Simulation summary

Crystal  Space group  Case  Theory  Remark  Result
non-crystalline In-Ga oxide of metal composition In:Ga = 2:1  -  O atom (bonded to 1 In and 2 Ga; 3.09 Å from the defect) at interstitial H (charge -1; as H on metal; nearest metals Ga at 1.6 Å, In at 2.5 Å, In at 2.8 Å, In at 3.0 Å and Ga at 3.2 Å)  LAK on r2SCAN geometries  such values missed their lab check; a learned potential made the glass; usually not the lowest form at this charge  C_Q (e²qQ/h) of ¹⁷O 4.26 MHz
non-crystalline In-Zn oxide of metal composition In:Zn = 1:3  -  O atom (bonded to 1 In and 3 Zn; 3.39 Å from the defect) at an O vacancy holding one H (charge -1; as H on metal; the missing O was bonded to 1 In and 3 Zn; nearest metals Zn at 1.9 Å, Zn at 2.0 Å, Zn at 2.1 Å, In at 2.2 Å and Zn at 3.1 Å)  r2SCAN  such values missed their lab check; a learned potential made the glass; it may ionize in a larger cell; metals trap two of the electrons, and in HSE06 such forms are almost never as stable as charge +1; the sign means little, as η is near 1  C_Q (e²qQ/h) of ¹⁷O -2.03 MHz; ηQ 0.92
non-crystalline In-Zn oxide of metal composition In:Zn = 5:1  -  O atom (bonded to 3 In; 3.09 Å from the defect) at interstitial H (charge -1; as a hydroxyl; nearest metals In at 2.5 Å, In at 2.5 Å, In at 2.6 Å, In at 2.9 Å and In at 2.9 Å)  HSE06 on r2SCAN geometries  such values missed their lab check; a learned potential made the glass; the structure isn't a minimum in HSE06; it may ionize in a larger cell; metals trap two of the electrons, and in HSE06 such forms are almost never as stable as charge +1; includes a lasting rearrangement of the glass  C_Q (e²qQ/h) of ¹⁷O 5.65 MHz
monoclinic ZrO2  P21/c  Se substitutional on O, 4-fold Zr-coordinated O site, mean distance 2.21 Å, total magnetic moment 1 μB for q = +5 and 0 μB for q = +4  r2SCAN  it has rearranged away from the named sites; one charge is never the lowest (negative U); an unsure charge correction; one charge would lose its carrier to a band; from an extrapolated curve; such values missed their lab check  reorganisation energy λ for q = +5, starting at the q = +4 equilibrium geometry 0.64 eV; dimensionless Huang–Rhys coupling constant S for the defect relaxing in charge state +5 from its charge +4 geometry 16